W₂VTe₄Se₂ [P3m1, #156]; MS-PBEl; magnetic moment 0.12 μ_B/atom
HfVF₆ [Fm3̄m, #225]; DFT-HSE06; magnetic moment 0.38 μ_B/atom
Ba₅V₅O₁₄ [P3̄m1, #164], at 8 GPa; SCAN+rVV10; magnetic moment 0.29 μ_B/atom
ZrMnPt₂ [I4̄m2, #119], spin spiral with a rotation angle of 120°; DFT (LDA); magnetic moment 0.00 μ_B/atom
MnPt₄Fe₅ [P4/m, #83]; PBEsol+SOC; magnetic moment 1.84 μ_B/atom
CoCrRhSe₄ [Cm, #8], spin spiral with a rotation angle of 120°; DFT-PBEsol; magnetic moment 0.00 μ_B/atom
Ba2WCuO6 [I4/mmm], +2% biaxial strain in the (001) plane, other dimensions held; DFT-PBEsol; magnetic moment 0.09 μ_B/atom
PtMn [P4/mmm]; DFT-r2SCAN; magnetic moment 0.00 μ_B/atom
Mg2Al2FeS6 [C2/m]; DFT-r2SCAN; magnetic moment 0.36 μ_B/atom
Pt₂Ni₉Ge [I4/mmm, #139], ordered I4/mmm structure with 56% unlike-atom pairs; r2SCAN+rVV10; magnetic moment 0.52 μ_B/atom
Ba₃SrMn₂O₆ [C2, #5]; DFT-r2SCAN; magnetic moment 0.58 μ_B/atom
Mo4ReS9Te [Cm], -0.8% biaxial strain in the (001) plane; HSE06+D3(BJ) (remark: doubtful: the cells may be in different spin or electronic states, so their differences needn't come from the stated change); magnetic moment 0.04 μ_B/atom
Pt5Ni2 [I4/mmm], +1% uniaxial strain along [110]; HISS (remark: doubtful: the cells may be in different spin or electronic states, so their differences needn't come from the stated change); magnetic moment 0.59 μ_B/atom
MgTiFe₄ [F4̄3m, #216], uniaxial ε_[111] = +1%, ε⊥ = 0; DFT (LDA); magnetic moment 0.80 μ_B/atom
ScMnPt₂ [P4/mmm, #123], -2.4% equibiaxial strain in (001); WC; magnetic moment 0.95 μ_B/atom
Ni3Au [P63/mmc]; mBEEF (remark: doubtful: the run may have ended in a false, metastable or unconverged electronic or spin state); magnetic moment 0.54 μ_B/atom [expt.: Ni0.75Au0.25 (alloy, Fm-3m): saturation moment per atom = 0.32 μB (quenched solid solution, from saturation magnetisation extrapolated to 0 K)]
Ni2Co7 [Immm]; r2SCAN+rVV10; magnetic moment 1.59 μ_B/atom
SrCuF₄ [I4/mcm, #140]; DFT-PBEsol; magnetic moment 0.17 μ_B/atom
HfMnRhFe [P4̄2m, #111]; SCAN+rVV10; magnetic moment 1.13 μ_B/atom
Sr3Fe3Si2SbO14 [P321], spins up-up-down; DFT-r2SCAN; magnetic moment 0.22 μ_B/atom
Mo₃VS₈ [P6̄m2, #187], at 3 GPa; rev-vdW-DF2; magnetic moment 0.04 μ_B/atom
FeCoPd₆ [P4/mmm, #123], -1.5% equibiaxial strain in (001); rVV10; magnetic moment 0.89 μ_B/atom
PrAgAl₃ [I4mm, #107], +1.5% equibiaxial strain in (100); PBEsol+SOC; magnetic moment 0.44 μ_B/atom
CaFeBi₂O₆ [R3, #146]; DFT-HSE06; magnetic moment 0.20 μ_B/atom